Calculated properties

Compound	Symmetry	System	Functional	Remark	Change in volume [%]
orthorhombic Ca$_2$In	Cmcm, orthorhombic	at 1.5 GPa	r²SCAN	doubtful: the cells may differ in a second way, such as a distortion that only some of them made, so their differences needn't come from the stated change	-7.431
hexagonal CsScS$_2$	P6$_3$/mmc, hexagonal	at 0.5 GPa	HSE	-	-0.989
hexagonal Zr$_3$Rh$_2$Ga$_4$	P$\bar{6}$, hexagonal	at 16 GPa	r²SCAN	-	-8.599
Ag3Cu3Sn2	R3m	at 1.5 GPa	r²SCAN	-	-1.399